ωB97M-V//r2SCAN+rVV10 predicts that (1-ethyl-1,4-cyclohexadiene)(ethylbenzene)ruthenium adsorbed on SiO2(101) (α-cristobalite, 4.9 single SiOH/nm²) (1.63 nm² of surface per supercell) (remark: not checked against measurements) has a molecular adsorption energy (negative if bound) of -1.08 eV.
transition-state theory on HSE06-D3(BJ)//r2SCAN+rVV10 gives the reaction O-H* + Hf(MeCp)2Me(OMe) → O-Hf(MeCp)2(OMe)* + CH4 (Hf(MeCp)2Me(OMe) = methoxo(methyl)bis(methylcyclopentadienyl)hafnium) at a full inhibitor layer of ethanol (bound by EtOH + OH* → C2H5O* + H2O; 5.9 per nm²) on a-HfO2 slab with 6.7 surface OH per nm² (surface cell area 1.19 nm², p = 10 Pa) (remark: not checked against measurements; a higher saddle may lie on the way; a surface atom is drawn up, over an unknown barrier; an unconfirmed saddle; one patch of a glass that a learned potential made; with estimated vibrations) a log10 of the net rate per site in s⁻¹, ignoring competing reactions (150 °C) of -36.1, a log10 of the net rate per site in s⁻¹, ignoring competing reactions (250 °C) of -30.2 and a log10 of the net rate per site in s⁻¹, ignoring competing reactions (350 °C) of -26.1.
transition-state theory on r2SCAN+rVV10 predicts that the reaction Mo(CO)6 → Mo(CO)5* + CO* at a full inhibitor layer of 1,3-dimethylimidazol-2-ylidene (bound by IMe → C5H7N2* + ½ H2; 3.4 per nm²), less one molecule per cell, on clean TiN(100) (surface cell area 1.78 nm², p = 10 Pa) (remark: not checked against measurements; from a constrained structure, not a true saddle; the product can fall back, so it assumes a further step that takes 1 s; with estimated vibrations) has a log10 of the net rate per site in s⁻¹, ignoring competing reactions (150 °C) of -4.0, a log10 of the net rate per site in s⁻¹, ignoring competing reactions (250 °C) of -6.3 and a log10 of the net rate per site in s⁻¹, ignoring competing reactions (350 °C) of -7.8.
RPBE//r2SCAN+rVV10 gives the reaction HfCp(NMe2)3 → Hf(C5H5)(NMe2)2* + NMe2* (HfCp(NMe2)3 = (cyclopentadienyl)tris(dimethylamido)hafnium) on clean Cu(100) surface (1.01 nm² of surface per supercell) (remark: not checked against measurements) a reaction energy (from the separated reactants to the adsorbed products, with the surface annealed) of 1.70 eV.
transition-state theory on rev-vdW-DF2//r2SCAN+rVV10 gives tricarbonyl(trimethylenemethane)ruthenium adsorbed on a full inhibitor layer of 1-hexene (bound by BuCHCH2 → C6H11* + ½ H2; 4.4 per nm²) on clean Ru(0001) surface (surface cell area 1.57 nm², p = 10 Pa) (remark: not checked against measurements; with estimated vibrations) a log10 of the equilibrium fractional coverage by the intact molecule, ignoring reactions (250 °C) of -10.3.
r2SCAN+rVV10 gives the reaction Al(iBu)3 → C12H26Al* + H* (by C-H scission; Al(iBu)3 = triisobutylaluminium) at a full inhibitor layer of butanethiol (bound by BuSH → C4H9S* + ½ H2; 6.1 per nm²), less one molecule per cell, on bare W(110) (1.48 nm² cell) (remark: not checked against measurements; an unconfirmed saddle; the reference layer relaxed to a lower form) a transition-state energy (relative to the separated reactants) of 0.52 eV, an activation barrier (from the adsorbed state) of 1.24 eV and a shift of the transition-state energy by the inhibitor (inhibited less uninhibited surface, each at its best site) of 3.21 eV.